NbTaSi2 (space group Immm) / r²SCAN / electronic DOS in a window of about ±0.2 eV centered on the Fermi energy 0.436 states/eV per atom / Fermi velocity averaged over the Fermi surface 8.058 10⁵ m/s
WMoS2Se2 (space group P3m1), +1.2% biaxial strain in the (0001) plane / SevenNet-l3i5+D3(BJ) (machine-learned potential) / minimum optical phonon frequency ω_min at the Γ point (imaginary modes negative) 17.10 cm⁻¹
BaMnSO2 (space group P4/mmm) / r²SCAN (remark: doubtful: it includes the strain energy of another functional's geometry) / E_form -1.7 eV/atom
WZ GaAs, -1.2% (0001) biaxial strain / Tersoff (force field) / E_strain 2.878 meV/atom / average in-plane normal stress (+ tensile, − compressive) -1.722 GPa
Zn6AuNi5 (space group Pmmm, no. 47), +1% uniaxial strain parallel to [100] / PW91 / electronic DOS in a window of about ±0.4 eV centered on the Fermi energy 0.344 states/eV per atom
Pd2CoCa2As4 (space group I4/mmm, no. 139) / GGA-PBE / maximum site-projected spin moment 0.000 μB
ZnCd2MgS4 (space group P3m1, no. 156), +1% (0001) biaxial strain / GGA-PBEsol / lattice parameter a 4.039 Å / c-axis lattice parameter 13.06 Å / crystal density 3.985 g cm⁻³ / mean NN distance 2.427 Å / smallest first-neighbour distance of sulfur 2.323 Å / maximum first-shell S–neighbour separation r_max 2.526 Å
AgAsNF (space group R3m) / PBE+D3(BJ) / V/N 13 Å³ per atom
NiCu3Al3 (space group Cm), -1.5% uniaxial strain along [010] / PET-OMat-S (machine-learned potential) / V/N 13 Å³ per atom
In2Ga2AlN5 (space group C2221) / GGA-PBEsol (remark: doubtful: it includes the strain energy of another functional's geometry) / energy difference ΔE with respect to the Imm2 ordered configuration 0.014 meV/atom
Cd6TeS3Se2 (space group Cm, no. 8), +0.5% (001) biaxial strain / GGA-PBE / me* 0.08 m0
ordered CdSe0.375Te0.625 (space group Pm, no. 6), 54% unlike-species pairs, Pm ordering / HSE / calculated band gap Eg 1.2 eV